[r2SCAN+U] KFeSi3O8 [P-1, #2]: bulk modulus K = 57 GPa